Calculated properties

formula  space group  method  hole effective mass (harmonic mean over directions) [m_e]
rhombohedral ScKSeTe  R3m, #160  HLE17  0.438